{"formula": "HfCu2P2 (hafnium copper phosphide)", "sg": "P-3m1", "xc": "r2SCAN", "phonon energy below which half of the resistivity at 77 K lies [meV]": 14}
{"formula": "Ca2ScTaO6", "sg": "P21/c", "case": "at 600 K", "xc": "r2SCAN", "lattice thermal conductivity [W/(m K)]": 2.8, "isotopically pure lattice thermal conductivity [W/(m K)]": 2.8, "lattice thermal conductivity in 100 nm grains [W/(m K)]": 2.4, "lattice thermal diffusivity [mm²/s]": 0.87, "isochoric heat capacity [MJ/(m³ K)]": 3.18, "heat capacity weighted anharmonic linewidth percent of frequency": 5.1}
{"formula": "BaSr3Zr4O12 (barium strontium zirconium oxide)", "sg": "Pm", "xc": "r2SCAN", "elastic constant (C44) [GPa]": 89.7, "elastic constant (C55) [GPa]": 85.4, "elastic constant (C66) [GPa]": 86.3, "elastic constant (C15) [GPa]": -0.5, "elastic constant (C25) [GPa]": -4.0, "elastic constant (C35) [GPa]": -5.0}
{"formula": "RhAsTe", "sg": "P213", "case": "electrons in the conduction band", "xc": "HSE06 + spin-orbit coupling", "Seebeck coefficient at 600 K (doping 1e+18 per cm³) [μV/K]": -735, "Seebeck coefficient at 600 K (doping 1e+19 per cm³) [μV/K]": -539, "Seebeck coefficient at 600 K (doping 1e+20 per cm³) [μV/K]": -342, "Seebeck coefficient at 600 K (doping 1e+21 per cm³) [μV/K]": -153}
{"formula": "PbTi2O5 (lead titanium oxide)", "sg": "Pmmn", "xc": "r2SCAN", "electron Frohlich coupling": 4.45, "electron polaron binding [meV]": 226, "hole Frohlich coupling": 3.97, "hole polaron binding [meV]": 205, "hole polaron mass [m_e]": 4.2, "mean longitudinal polar phonon [meV]": 48}
{"formula": "GdPS", "sg": "Pnma", "xc": "r2SCAN", "remark": "without LO-TO splitting", "highest zone-center phonon frequency [cm-1]": 427}
{"formula": "CaV2(PO4)3", "sg": "C2", "xc": "r2SCAN+U", "highest phonon frequency [cm-1]": 1203, "highest longitudinal phonon frequency at gamma [cm-1]": 1203, "mean phonon frequency [cm-1]": 485, "Debye temperature of the mean phonon frequency [K]": 931, "widest phonon gap [cm-1]": 180, "zero point energy [meV/atom]": 90.2}
{"formula": "Pu(BH4)2", "sg": "R-3m", "xc": "r2SCAN", "remark": "may be too low, without LO-TO splitting", "highest phonon frequency [cm-1]": 2579}